Calculated properties

HISS run on two H at a single O vacancy site in amorphous In Ga Zn oxide with In, Ga and Zn in the atomic ratio 4:1:1 (remark: a learned potential made the glass; not checked against measurements) finished: standard deviation of the (+2/0) charge transition level over sites = 0.28 eV, std. dev. of ε(+2/0) across sites, each charge state taken after any hop to lower energy = 0.26 eV
HSE06 (relaxed in HSE06) run on single N-for-O substitution in an amorphous oxide with cation composition In:Ga:Zn = 5:1:3 (remark: a learned potential made the glass; not checked against measurements, and a related check on crystals missed) finished: standard deviation of the (+1/-1) charge transition level over sites = 0.27 eV, standard deviation of the (+1/0) charge transition level over sites = 0.35 eV, standard deviation of the (0/-1) charge transition level over sites = 0.47 eV, intersite standard deviation of the height of the (+1/-1) level above the top of the valence band = 0.24 eV, intersite standard deviation of the height of the (+1/0) level above the top of the valence band = 0.31 eV, intersite standard deviation of the height of the (0/-1) level above the top of the valence band = 0.47 eV
r2SCAN run on one F atom replacing one O atom in a-InGaZnO4 at a reduced density of 5.24 g/cm³ (remark: a learned potential made the glass; not checked against measurements; some of its traps are shallow in r2SCAN, and may ionise in a larger cell) finished: standard deviation of the (+1/-1) charge transition level over sites = 0.19 eV
DD-PBE0 run on single hydrogen atom at an oxygen vacancy site in amorphous In-Ga-Zn oxide, cation ratio In:Ga:Zn = 2:3:1 (remark: a learned potential made the glass; not checked against measurements; some of its traps are shallow in r2SCAN, and may ionise in a larger cell) finished: standard deviation of the (+1/-1) charge transition level over sites = 0.28 eV, std. dev. of ε(+1/-1) across sites, each charge state taken after any hop to lower energy = 0.24 eV
DD-PBE0 run on O vacancy with two H inside, in amorphous InZnO (cation ratio In:Zn = 1:1) (remark: a learned potential made the glass; not checked against measurements) finished: standard deviation of the (+2/0) charge transition level over sites = 0.26 eV, std. dev. of ε(+2/0) across sites, each charge state taken after any hop to lower energy = 0.34 eV
DD-PBE0 run on O vacancy with one H inside, in amorphous GaZnO (cation ratio Ga:Zn = 2:1) (remark: a learned potential made the glass; not checked against measurements; some of its traps are shallow in r2SCAN, and may ionise in a larger cell) finished: standard deviation of the (+1/-1) charge transition level over sites = 0.28 eV, std. dev. of ε(+1/-1) across sites, each charge state taken after any hop to lower energy = 0.26 eV
HSE06 run on single F-for-O substitution in an amorphous oxide with cation composition In:Ga:Zn = 2:1:3 (remark: a learned potential made the glass; not checked against measurements; some of its traps are shallow in r2SCAN, and may ionise in a larger cell) finished: standard deviation of the (+1/-1) charge transition level over sites = 0.34 eV
HSE06 (relaxed in HSE06) run on interstitial H in amorphous In-Ga-Zn oxide (In:Ga:Zn = 3:1:2) (remark: a learned potential made the glass; not checked against measurements; the RPA puts such levels lower in energy; some of its traps are shallow in r2SCAN, and may ionise in a larger cell) finished: standard deviation of the (+1/-1) charge transition level over sites = 0.26 eV
DD-PBE0 run on interstitial H in amorphous In-Ga-Zn oxide (In:Ga:Zn = 1:2:1) (remark: a learned potential made the glass; not checked against measurements; some of its traps are shallow in r2SCAN, and may ionise in a larger cell) finished: standard deviation of the (+1/-1) charge transition level over sites = 0.25 eV, std. dev. of ε(+1/-1) across sites, each charge state taken after any hop to lower energy = 0.25 eV
HISS run on one H trapped in an O vacancy in amorphous Ga2O3 (remark: a learned potential made the glass; not checked against measurements) finished: standard deviation of the (+1/-1) charge transition level over sites = 0.33 eV, std. dev. of ε(+1/-1) across sites, each charge state taken after any hop to lower energy = 0.29 eV
HSE06 run on single hydrogen atom at an oxygen vacancy site in amorphous In-Ga-Zn oxide, cation ratio In:Ga:Zn = 1:4:1 (remark: a learned potential made the glass; not checked against measurements; the RPA puts such levels lower in energy; some of its traps are shallow in r2SCAN, and may ionise in a larger cell) finished: standard deviation of the (+1/-1) charge transition level over sites = 0.25 eV, std. dev. of ε(+1/-1) across sites, each charge state taken after any hop to lower energy = 0.24 eV
HSE06 run on O vacancy with two H inside, in amorphous InGaO (cation ratio In:Ga = 1:2) (remark: a learned potential made the glass; not checked against measurements; the RPA puts such levels lower in energy) finished: standard deviation of the (+2/0) charge transition level over sites = 0.27 eV, std. dev. of ε(+2/0) across sites, each charge state taken after any hop to lower energy = 0.23 eV
r2SCAN run on single F-for-O substitution in an amorphous oxide with cation composition In:Ga:Zn = 3:2:1 (remark: a learned potential made the glass; not checked against measurements; some of its traps are shallow in r2SCAN, and may ionise in a larger cell) finished: standard deviation of the (+1/-1) charge transition level over sites = 0.30 eV
DD-PBE0 run on O vacancy with one H inside, in amorphous GaZnO (cation ratio Ga:Zn = 1:1) (remark: a learned potential made the glass; not checked against measurements; some of its traps are shallow in r2SCAN, and may ionise in a larger cell) finished: standard deviation of the (+1/-1) charge transition level over sites = 0.27 eV, std. dev. of ε(+1/-1) across sites, each charge state taken after any hop to lower energy = 0.27 eV
HISS run on interstitial O in amorphous In-Ga-Zn oxide (In:Ga:Zn = 2:1:2) (remark: a learned potential made the glass; not checked against measurements, and a related check on crystals missed) finished: standard deviation of the (0/-2) charge transition level over sites = 0.28 eV, intersite standard deviation of the height of the (0/-2) level above the top of the valence band = 0.31 eV
r2SCAN run on substitutional F on the O site in amorphous Ga-Zn-O (Ga:Zn = 1:5) (remark: a learned potential made the glass; not checked against measurements; some of its traps are shallow in r2SCAN, and may ionise in a larger cell) finished: standard deviation of the (+1/-1) charge transition level over sites = 0.24 eV